alpha-AlF3 (01-12), 6-fold coordinated site, reaction Al* + en(g) → Al(en)* (en = ethylenediamine) at a top Al atom (originally bonded to 6 F), 1.92 nm² surface cell
functional: RPBE//r2SCAN+rVV10
remark: not checked against measurements
reaction energy of the ligand's uptake: -2.27 eV

MoO2Cl2* dissociation into MoOCl2* and O* on Si-terminated Mo3Si(110) with 5.9 preadsorbed I atoms per nm², surface cell area 1.35 nm²
functional: harmonic transition-state theory on r2SCAN+rVV10//rev-vdW-DF2
remark: the same calculation in rev-vdW-DF2 missed its lab check on clean surfaces' barriers; the barrier may be far too high, as the path may not begin at the reactant's lowest pose; the saddle has no imaginary mode on a rigid slab; the layer rearranges into a higher form than its reference, and a lower one may exist; may be too fast, as any rise to the separated fragments isn't counted
log10 of the forward rate constant in s⁻¹ (200 °C): 6.3
log10 of the forward rate constant in s⁻¹ (300 °C): 7.3
log10 of the forward rate constant in s⁻¹ (400 °C): 8.1
log10 of the reaction probability per collision from the gas (300 °C, if the layer doesn't block it): -5.0